At the r²SCAN level, orthorhombic FePaSi in Cmcm, No. 63 shows a small-sphere absorption in water over the 400–700 nm range of 11 μm²/μm³ and a small-sphere absorption in water over the 700–1350 nm range of 4.2 μm²/μm³.

At the r2SCAN+rVV10 level, orthorhombic La2Si2I in Imma, No. 74 shows a small-sphere absorption in water over the 400–700 nm range of 17 μm²/μm³ and a small-sphere absorption in water over the 700–1350 nm range of 5.4 μm²/μm³.